Computed values

crystal, space group, theory, mixing energy relative to TiMnCoGe and TiMnCoSn in the F-43m structure [meV/atom]
cubic Ti4Mn4Co4Sn3Ge, No. 215, r²SCAN+rVV10, 13.53